According to B3LYP, CaSiO3 [Cmcm] has a theoretical band gap of 5.77 eV.

At the PET-OMat-S (machine-learned potential) level, FePd2Cu (1 0 0) [No. 139] (3.9 Å film) shows a surface energy of 1.64 J/m².

At the optB88-vdW level, neutral V_Te (next to 2 Ti and 1 Zr) in ZrTiTe4 [No. 10] (24-atom cell) shows a density of states within about 0.4 eV of the Fermi level of 0.517 states/eV per atom.

At the HSE06 level, the (110) surface of HfZrTi2N4 [P4mm] (11.0 Å film) shows a work function of 2.16 eV.

At the PBEsol level, Sb_Se (site 2 of 2) in a sheet of Mo2SSe2Te (1 in 12) shows a substitution energy of 1.92 eV.

At the r²SCAN level, Sb_S (site 1 of 3) in Pb5SnS3Se3 [No. 156] (1 in 9) shows a lattice constant a of 4.281 Å, a lattice constant c of 21.15 Å, a mean distance from the doped site to its 6 nearest neighbours of 3.074 Å and a change in volume per atom of 0.968 %.

At the PBEsol level, neutral Al_Zn (next to 3 Al and 6 Mg) in MgZnAl [No. 157] (27-atom cell) shows a density of states within about 0.4 eV of the Fermi level of 0.329 states/eV per atom.

At the HISS+SOC level, a 2D form of ScSbSe2Te [No. 8] (1 layer) shows a theoretical band gap of 1.64 eV.

At the PBEsol level, the (100) surface of Pb4CdTe5 [C2/m] (3.9 Å film) shows a work function of 4.47 eV.

According to PET-OMat-S (machine-learned potential), Mg3Ga2Al (0 1 0) [No. 72] (14.2 Å film) has a surface energy of 0.56 J/m².

According to r²SCAN, KSr2RuO5 (0 1 0) [No. 71] (9.1 Å film) (remark: not the ground state) has a surface energy of 1.08 J/m².

According to LAK, Y4Si3GeO14 [No. 4] (remark: doubtful: it includes the strain energy of another functional's geometry) has an energy of mixing from Y2Ge2O7 and Y2Si2O7 in the P43212 structure of 2.903 meV/atom.

According to r²SCAN, a (11-20) surface slab of InGa4Bi (about 7 Å thick, with Ge for the outermost Ga) (remark: doubtful) has a work function of 4.06 eV.

According to r²SCAN, Ca4Rh4SnSi2GeN4 [No. 6] has a mean distance from Ge to its nearest neighbour of 1.794 Å and a mean distance from Sn to its nearest neighbour of 1.994 Å.

According to PBEsol, Ag_Sn in ilmenite ZnSnO3 (1 in 8) has a substitution energy of 6.12 eV.

At the WC level, neutral V_Sc in ScTiNi4Ga2 [No. 187] (32-atom cell, from the pure elements) (remark: doubtful: it includes the strain energy of another functional's geometry) shows a formation energy of 4.58 eV.